When a neutral Au_Sn center in SnAuAg (F-43m) (24-atom supercell) is calculated with mBEEF, the density of states within about 0.4 eV of the Fermi level is 0.369 states/eV per atom. We ran MACE-MPA-0 (machine-learned potential) on Co4Cu5AgAl4 (P-1) and found that its bulk modulus is 137 GPa. When a Pd_Pt center (14-fold site) in Ni₄Pt₃Ge₄ (P3m1) (1 out of 9) is calculated with r²SCAN, the density of states within about 0.4 eV of the Fermi level is 0.436 states/eV per atom. When a C_N center (site 4 of 4) in ordered Hf₀.₁₂₅Zr₀.₈₇₅N (C2/m) (1 out of 24) is calculated with PBEsol, the density of states within about 0.4 eV of the Fermi level is 0.318 states/eV per atom.